Simulation summary

bilayer of α-In2Se3-type In2S3 (fourfold side down) on α-In2Se3-type In2S3 (fourfold side up) in AcBbA AbBcA stacking, out-of-plane pressure of 1 GPa, stacking labeled bottom to top, anions in uppercase / optB86b-vdW (remark: not checked against measurements; a layer's own planes slip at some shifts, so it may keep its form only by symmetry) / energy (enthalpy) relative to AcBbA BcCaB stacking 152.12 meV per unit cell / van der Waals gap (distance between facing atomic planes) 3.513 angstrom